{"compound": "gaseous CH3", "method": "PBE0-D3(BJ)", "C-L bond length (L bound through H) [Å]": 1.079, "intrinsic atomic orbital charge on the central C [e]": -0.59, "q_Bader(C), central atom [e]": -0.12}
{"compound": "gaseous CH2Br2", "system": "name: dibromomethane", "method": "ωB97X-D3(BJ)", "center–ligand internuclear distance R(C–H) [Å]": 1.084, "center–ligand internuclear distance R(C–Br) [Å]": 1.918, "angle between two C–Br bonds [deg]": 113, "Br–C–H interatomic angle [deg]": 108, "angle between two C–H bonds [deg]": 112}
{"compound": "gaseous CH4", "method": "PBE0-D3(BJ)", "r(C–H) [Å]": 1.09}
{"compound": "product complex of the gas-phase reaction Ru(C2H5)Cp(CO)2 + Si(O)(OSiH3)3 → Ru(CH3CH)Cp(CO)2 + Si(OH)(OSiH3)3", "system": "doublet; second reactant: a molecular model of a non-bridging oxygen, which is an Si-O radical; surface modeled: silica", "method": "ωB97X-D3(BJ)", "C–H separation for the bond that undergoes scission in the reaction [Å]": 1.93, "C-H Mayer bond order (bond broken by the reaction)": 0.18, "r(O–H) for the bond made in the reaction [Å]": 0.99, "Mayer bond order of the new O–H bond made by the reaction": 0.84}